Computed values

| Crystal | Symmetry | System | Theory | Result |
|---|---|---|---|---|
| GeSi3C3Sn | P3m1, No. 156 | - | GFN1-xTB (tight binding) | density of states N(E) averaged over approximately EF ± 0.4 eV 0.090 states/eV per atom |
| WMo4C5 | Amm2 | neutral W-on-Mo antisite (site 1 of 2), 30-atom cell | DFT (PBEsol) | density of states N(E) averaged over approximately EF ± 0.4 eV 0.203 states/eV per atom |
| Ba3SrCo4O12 | Pm, No. 6 | Fe on the Co site (site 1 of 4), Fe doping level: 25% | DFT (PBEsol) | density of states N(E) averaged over approximately EF ± 0.4 eV 0.354 states/eV per atom; spin polarization ratio near the Fermi energy -65.11 %; total spin magnetic moment of the cell 5 Bohr magnetons; maximum atom-resolved spin moment 1.829 Bohr magnetons |
| LaAuGe | P63mc | Al substituting for Ge, 25% Al | PBE+D3(BJ) | density of states N(E) averaged over approximately EF ± 0.4 eV 0.405 states/eV per atom |
| Bi2Pd | I4/mmm, No. 139 | neutral Bi-on-Pd antisite defect, supercell size: 27 atoms | r2SCAN+D3(BJ) | density of states N(E) averaged over approximately EF ± 0.4 eV 0.407 states/eV per atom |
| HfNi2Si2 | I4/mmm, No. 139 | Zr on the Hf site, site fraction 1/5 | DFT (PBE) | density of states N(E) averaged over approximately EF ± 0.4 eV 0.544 states/eV per atom |
| Ru2P | Fm-3m | - | vdW-DF-cx | density of states N(E) averaged over approximately EF ± 0.4 eV 1.122 states/eV per atom |
| SnSi4C3Ge2 | Cm, No. 8 | Ga on the Si site (site 4 of 4), site fraction 1/12 | GFN1-xTB (tight binding) | density of states N(E) averaged over approximately EF ± 0.4 eV 0.129 states/eV per atom |
| W3Mo2Si10 | Fmmm, No. 69 | - | WC | density of states N(E) averaged over approximately EF ± 0.4 eV 0.124 states/eV per atom |
| ZrPtGe2 | Pmn21, No. 31 | neutral Pt-on-Ge antisite defect (9-fold site), supercell size: 32 atoms | DFT (PBEsol) | density of states N(E) averaged over approximately EF ± 0.4 eV 0.391 states/eV per atom |
| hexagonal Pd2Si | - | - | PW91 | density of states N(E) averaged over approximately EF ± 0.4 eV 0.206 states/eV per atom |
| Ta2NbC3 | C2/m, No. 12 | - | r2SCAN+SOC | density of states N(E) averaged over approximately EF ± 0.4 eV 0.314 states/eV per atom |